Computed values

Compound, System, Functional, Remark, O 1s XPS binding energy shift vs. the mean over O atoms in the defect-free film [eV]
InGaZnO4 in the amorphous state, "O atom (neighbours In at 2.06 Å (which has 4 O), Zn at 2.16 Å (5 O), In at 2.21 Å (6 O), In at 2.24 Å (6 O)), sample 8, generated by quenching, no defect introduced", r²SCAN ΔSCF, not checked against measurements; a learned potential made the glass, -0.49